First-principles data

| compound | case | theory | remark | minimum bond distance r_min(Ga–O) [angstrom] | length of the longest gallium–oxygen bond [angstrom] | gallium–nitrogen bond distance to the adsorbate [angstrom] |
|---|---|---|---|---|---|---|
| amorphous InGaZnO4 with a surface OH density of 6.9 nm⁻² | surface Ga atom (bonded to 3 O, and to N of the adsorbate; 1.5 Å below the adsorbate-free surface's top heavy atom) beside the adsorbed product of the step O-SnMe(NMe2)2* + H2O → O-SnMe(NMe2)(OH)* + HNMe2 (earlier: SnMe(NMe2)3 binds at O-H and loses NMe2 as HNMe2), adsorbed at an areal density of 0.86/nm² | r2SCAN+rVV10 | one small patch, and a learned potential made the glass; the surface is metastable, as it has a lower form; the product may have lower forms | 1.82 | 1.90 | 2.00 |